Simulation summary

Within mBEEF, trigonal Co3Si2Ge in P-3m1, #164 (remark: doubtful: the cell and its end members may not have kept one structure) is found to have an enthalpy of mixing ΔH_mix from the Pm-3m end members CoSi and CoGe of 27.23 meV atom⁻¹.